Simulation summary

CH3NH2/Mo(111) adsorption system by rev-vdW-DF2 → change in zero-point vibrational energy (ZPVE) upon adsorption 0.07 eV, net Bader charge of the adsorbate 0.03 e, work function change upon adsorption at one adsorbate per 1.2 nm² -0.67 eV, wavenumber of the stiffest harmonic adsorbate mode 3387 cm-1
0.25 ML O(fcc)/Ir(111)-(2×2), C atom (bonded to H, 2 C and Hf; one of 5 alike) of intact adsorbed HfCp(NMe2)3, coverage = 0.98/nm2 by RPBE ΔSCF on r²SCAN+rVV10 geometries (remark: not checked against measurements) → core-level C 1s binding-energy shift (relative to C bonded to H, 2 C and Hf in gaseous HfCp(NMe2)3, after adding the adsorbate-free surface's work function) 0.16 eV
adsorbed CH2CCHC on Ni–Si-terminated NiSi(010) (lattice constants ordered b < a < c) by r²SCAN+rVV10//rev-vdW-DF2 (remark: the same calculation in rev-vdW-DF2 missed its lab check) → formation energy referenced to gas-phase CH4 and H2 4.55 eV
an isolated pair of neutral Ge and W atoms, lowest electronic state found, relative to the separate atoms by scalar-relativistic MP2 (remark: not checked against measurements; lacks spin-orbit coupling, which matters here) → V(r = 1 Å) 176.0 eV, V(r = 1.1 Å) 111.0 eV, V(r = 1.2 Å) 70.43 eV, V(r = 1.4 Å) 27.63 eV, V(r = 1.5 Å) 16.58 eV, V(r = 1.6 Å) 9.413 eV
atomic Si(ads) on the Si/Ti-terminated (001) plane of FeB-type TiSi, bulk-terminated, minimum-surface-energy termination by PBEsol + transition-state theory with r²SCAN vibrations (remark: the same calculation in r2SCAN missed its lab check on pure metals' adatoms; this ideal face wouldn't be stable in equilibrium) → log10[D_d (cm²/s)] across [010] at T = 300 °C -16.5
ordered In0.75Al0.25As (P-43m), Ru(In) center, chemically ordered alloy by DD-RSH-CAM (remark: spin-orbit coupling matters here, and is left out; less sure for a partly filled d or f shell; a lower state may be missing) → transition level ε(1+/0) measured from the VBM 0.54 eV, donor ionization energy (1+/0) 0.61 eV, acceptor ionization energy (0/1-) 0.92 eV, transition level ε(0/1-) measured down from the CBM 0.23 eV
amorphous indium gallium zinc oxide with an atomic ratio of In:Ga:Zn = 2:1:1, In atom (with a share of the trapped electrons; neighbours O at 2.15, 2.20, 2.31 and 2.42 Å; nearest metal In at 2.81 Å; 1.83 Å from the defect) at an O vacancy (charge 0; the missing O was bonded to 2 In and 2 Zn; nearest metals In at 1.3 Å, In at 1.8 Å, Zn at 2.3 Å, Zn at 2.7 Å and Ga at 3.5 Å) by DFT (r2SCAN) (remark: such values missed their lab check, which had only other elements; a learned potential made the glass; includes a lasting rearrangement of the glass) → C_Q (e²qQ/h) of ¹¹⁵In -277 MHz, EFG asymmetry parameter η 0.58
the gas-phase dissociative electron attachment e⁻ + SiHFBr2 → SiHFBr⁻ + Br by B2GP-PLYP-D3(BJ)//ωB97X-D3(BJ) (remark: not checked against measurements) → thermochemical threshold at 0 K 1.89 eV
InGaZnO4 (amorphous, low density, 5.53 g/cm³), O atom (bonded to 2 Ga and 2 Zn at 1.87 to 2.26 Å), pristine, quenched model 5 by LAK on r²SCAN geometries (remark: such values missed their lab check; a learned potential made the glass) → C_Q(¹⁷O) -3.43 MHz
aqueous Ge–H oxidation of germanium, modeled as a Ge(GeH3)2F-H cluster, with H2O2 as the oxidant, multistep oxidation in 1 M etchant with 3 extra explicit solvent waters by r²SCAN-D4/SMD//B3LYP-D4 (remark: this method missed its lab check; in ωB97M-V/SMD it lies below a neighboring minimum, so is no barrier from that side) → free energy of TS1 with respect to the isolated reactants at 25 °C (Ge–O formation with 2 H transfers) 47.2 kJ/mol
gaseous SnH2I⁻, singlet, anion of: dihydridoiodotin by ωB97X-D3(BJ) → ZPE 0.326 eV
bare (110) face of tungsten, reaction MoCl5 → MoCl4* + Cl* at a full inhibitor layer of 1-hexene (bound by BuCHCH2 → C6H11* + ½ H2; 3.4 per nm²), cell footprint 1.48 nm² by r²SCAN+rVV10 (remark: not checked against measurements; other bonds change too; the inhibitors move aside, over an unknown barrier) → ΔE_rxn (separated reactants → adsorbed products) -3.81 eV
Ni (Fm-3m), solute Cd on the (111) surface, unreconstructed, with the B step (close-packed, with a triangular microfacet), on the vicinal (332) surface with terraces 11.3 Å wide, one Cd per 7.3 Å of step, with Cd in place of a top-layer Ni atom at the step's foot by DFT (PBEsol) → Δz above the unrelaxed step-edge atoms -1.71 angstrom, Δx from the unrelaxed step edge (+x towards the lower terrace) 0.87 angstrom, shortest cadmium-nickel distance 2.49 angstrom
wurtzite ZnS alloyed with Mg at 8.33% of the cation sites, unstressed, disorder represented by a single Zn44Mg4S48 quasirandom cell by DFT (r2SCAN) (remark: not checked against measurements) → low-frequency dielectric constant for E ⊥ c, clamped cell 8.08, static k value along c at fixed strain 8.59, ordinary component of the high-frequency dielectric tensor, E ⊥ c 5.19, ε∞ (E ∥ c) 5.30
amorphous In-Ga-Zn oxide (In:Ga:Zn = 3:2:1), interstitial H (charge 0; as H on metal; nearest metals Zn at 1.7 Å, Ga at 2.5 Å, In at 2.8 Å, Ga at 2.9 Å and In at 2.9 Å) by HSE06 on r²SCAN geometries (remark: not checked against measurements; a learned potential made the glass; this form is never the stable one in HSE06) → rms EPR linewidth ΔB_rms (whole pattern, In, Ga and H hyperfine structure) 18.6 mT, standard deviation of the full EPR spectrum due to In, Ga and H hyperfine splittings excluding the largest-contributing nucleus 9.5 mT, normalized participation ratio of the spin density (~170-atom cell) 0.028
second transition state in the aqueous cleavage of the Nb-N bond of NbO(OH)2-NHNbO(OH)2 (a cluster model of the oxidised surface of a nitride of Nb) by H2O2 (keeping its O-O bond), 3 further explicit waters, etchant at 1 mol/L, a path on which the metal first binds the new group; at this point: H transfer by B3LYP-D4/C-PCM → niobium–nitrogen separation along the bond to the leaving group 2.173 angstrom, imaginary frequency magnitude 297 cm-1
a-SiOₓ (x = 1.5, Si44O66 model), reaction Si-Si + NH3 → Si-NH2 + H-Si of one molecule with one Si-Si bond, arithmetic mean across 3 typical bonds by r²SCAN+rVV10 (remark: barely checked against measurements; the glass is a bond-switching model; probably about 0.2 eV too low, to judge by coupled cluster on molecules; many such bonds gave no path; at some sites it includes the molecule's move from another atom, where it may react more easily) → energy barrier relative to the most stable pre-reaction complex at the bond 3.06 eV
SiH4(s), molecular crystal, space group P212121, 4 formula units per primitive cell, hypothetical packing copied from the Ge analogue by r²SCAN+rVV10//rev-vdW-DF2 (remark: the same calculation in rev-vdW-DF2 missed its lab check on differences between like compounds; the crystal has an imaginary mode) → electronic energy change on sublimation (no vibrational terms) 18.6 kJ/mol, latent heat of sublimation at 298 K 13.8 kJ/mol
Si-terminated hexagonal MoSi2(10-11) with an adsorbed layer of CN, 1.07 nm² of surface per periodic cell by rev-vdW-DF2 (remark: the surface itself rearranges; at best metastable in rev-vdW-DF2; lies above a mixture of thinner and denser layers in rev-vdW-DF2; may be far too high, as forms that rebuild the surface were set aside) → eΦ at an adsorbate coverage of 9.4 per nm² 7.42 eV, adsorbate Bader charge, averaged over the adlayer, at 9.4 adsorbates/nm² -1.41 e, eΦ at an adsorbate coverage of 11.2 per nm² 8.06 eV, adsorbate Bader charge, averaged over the adlayer, at 11.2 adsorbates/nm² -1.33 e
bare Cu(111), tetrakis(ethylmethylamido)hafnium adsorbed on a full inhibitor layer of ethanol (bound by EtOH → C2H5O* + ½ H2; 4.7 per nm²), 1.48 nm² cell, gas at 10 Pa by transition-state theory on r²SCAN+rVV10 (remark: not checked against measurements; with estimated vibrations) → base-10 logarithm of the equilibrium fractional coverage of the intact adsorbate at 250 °C, without reactions -10.4
aqueous conversion of [Ru(C4H4O5)(H2O)4]⁺ (octahedral, doublet, ligand bound by 1 alcohol O and 1 carboxyl O, protonated at carboxyl O) to [Ru(C4H4O5)(H2O)3]⁺ (octahedral, doublet, ligand bound by 1 alcohol O and 2 carboxyl O, protonated at carboxyl O), balanced by liquid water; ligand, in any protonation state: L-malate by LC-ωPBE-D3(BJ)/SMD//B3LYP-D4 with no outer waters (remark: not checked against measurements) → standard ΔG at 25 °C -2.2 kJ/mol
amorphous indium gallium zinc oxide with an atomic ratio of In:Ga:Zn = 3:1:2, O atom (bonded to 2 In and 1 Ga at 1.84 to 2.10 Å), pristine, quenched model 4 by DFT (r2SCAN) (remark: such values missed their lab check; a learned potential made the glass) → C_Q(¹⁷O) 4.87 MHz, EFG asymmetry parameter η 0.18
reaction Mo(N(CH3)2)3(NH2)* → Mo(HN(CH3)2)(N(CH3)2)2(NH)* on Mo/N-terminated β-Mo2N(001) by harmonic transition-state theory on optB88-vdW//rev-vdW-DF2 (remark: the same calculation in rev-vdW-DF2 missed its lab check on barriers) → decadic logarithm of the forward rate coefficient in s⁻¹ at 200 °C -1.6, decadic logarithm of the forward rate coefficient in s⁻¹ at 300 °C 0.9, decadic logarithm of the forward rate coefficient in s⁻¹ at 400 °C 2.7, log10 k_r (s⁻¹) for the reverse reaction at 300 °C 2.1
Sc + Cs system (two neutral atoms in free space), spin treatment: unrestricted, state: lowest found by scalar-relativistic LDA (remark: unlike r2SCAN's) → net number of unpaired electrons at 0.35 Å 4, net number of unpaired electrons at 1 Å 2, net number of unpaired electrons at 1.4 Å 2